DFT results

Compound; Space group; Theory; Crystal density [g/cm3]; Energy relative to competing phases [meV/atom]; Energy of cohesion [eV/atom]
Na3AgCu2O6; C2/m; r²SCAN+rVV10; 4.74; 19; 3.72